crystal  theory  remark  computed insulator gap [eV]
a-AlO0.33N0.78 gate dielectric on GaN  dielectric-dependent PBE0  a learned potential made the glass  4.36
a-Si0.7Ge0.3O2 gate dielectric on GaN  dielectric-dependent PBE0  a learned potential made the glass  8.15
amorphous Lu0.6P0.4O1.9 on 4H-SiC  dielectric-dependent PBE0  a learned potential made the glass  7.53
a-BaTiO3 gate dielectric on 4H-SiC  dielectric-dependent PBE0  a learned potential made the glass  5.89
a-La0.6Si0.4O1.46N0.16 gate dielectric on 4H-SiC  dielectric-dependent PBE0  a learned potential made the glass  5.35
a-AlO1.09N0.27 gate dielectric on 4H-SiC  dielectric-dependent PBE0  a learned potential made the glass  5.93
a-Si0.8Sr0.2O1.8 gate dielectric on GaN  dielectric-dependent PBE0  a learned potential made the glass  8.19
amorphous Al2Zr2O7 on GaN  dielectric-dependent PBE0  a learned potential made the glass  6.33